- LaSc2Ga2 in I4/mmm: r2SCAN volume per atom 24.2 A^3/atom
- Ba3Fe2MoO9 in P-3m1: r2SCAN+U volume per atom 13.2 A^3/atom
- CaNi₆In₆ in Immm: r2SCAN volume per atom 16.4 A^3/atom
- Ba₂NiIrIn₄ in Amm2: r2SCAN volume per atom 26.1 A^3/atom
- PdGa₄Al in I4/mcm: r2SCAN volume per atom 16.9 A^3/atom
- Y₆Si₂BiSe₃ in C2/m: r2SCAN+rVV10 volume per atom 25.6 A^3/atom
- Y3Mg3N in Fd-3m: r2SCAN volume per atom 22.5 A^3/atom
- KHgBC₃N₃Cl in P2₁/c: r2SCAN volume per atom 19.7 A^3/atom